{"compound": "HfI₄ adsorbate on the clean (111) surface of iridium", "system": "coverage 0.98 per nm², intact", "method": "r2SCAN+rVV10", "remark": "partly dissociated, with a bond stretched by over 18%; at best metastable, as a reacted form is lower in r2SCAN+rVV10", "shortest Hf(adsorbate)-Ir(surface) bond length [angstrom]": 2.45, "shortest I(adsorbate)-Ir(surface) bond length [angstrom]": 2.71, "largest change in Hf–I bond distance upon adsorption [angstrom]": 0.671}